DFT results

amorphous InGaZnO4 of low density (5.53 g/cm³), O atom (bonded to 2 In and 2 Zn at 1.94 to 2.36 Å), defect-free, quenched sample 8
functional: r²SCAN
remark: such values missed their lab check; a learned potential made the glass
oxygen-17 quadrupolar coupling C_Q: 1.23 MHz
electric-field-gradient (EFG) asymmetry η: 0.51